First-principles data

Crystal	Symmetry	Functional	Result
NiPdV$_2$O$_8$	P$\bar{3}$m1	r2SCAN+U	rms displacement along one axis at 0 K (Ni) 0.041 Å; rms displacement along one axis at 0 K (Pd) 0.030 Å; rms displacement along one axis at 0 K (V) 0.037 Å; rms displacement along one axis at 0 K (O) 0.059 Å
Sr$_2$O(CN$_2$)	R$\bar{3}$m	DFT-r2SCAN	rms displacement along one axis at 0 K (Sr) 0.042 Å; rms displacement along one axis at 0 K (C) 0.059 Å; rms displacement along one axis at 0 K (O) 0.065 Å; rms displacement along one axis at 0 K (N) 0.065 Å